Computed values

LAK on r²SCAN geometries gives the F-43m InSb host with germanium incorporated at 1.56% of the antimony lattice positions (2.3×10²⁰ cm⁻³) (periodic array of neutral dopants, at the undoped r2SCAN+rVV10 lattice, no spin-orbit coupling) (remark: not checked against measurements) a host-core-aligned shift of the valence band maximum (VBM) with doping of 0.033 eV, an unfolded spectral weight of the valence band maximum of 99 %, a Ge character of the VBM of 1.6 %, a ΔEC on doping (host-core aligned) of 0.012 eV, a Bloch character retained by the conduction band edge of 100 % and a Ge share of the CB edge of 0.8 %.

DFT-r2SCAN predicts that magnesium-doped Hf₀.₅Zr₀.₅O₂ in the polar Pca2_1 phase, Mg on 6.25% of cation sites with compensating V_O on 3.12% of O sites ((111) film at +2% biaxial strain, one quasi-random Hf15Zr15Mg2O62 cell, uniform polarization reversal with oxygen crossing the cation planes, through Pbcm) (remark: not checked against measurements) has a switching barrier Eb of 183.4 meV per formula unit, a reaction energy of polarization switching, E_final − E_initial, without dopant rearrangement of 25.2 meV per formula unit and a Ps along c (ΔP/2) of 73.2 μC cm⁻².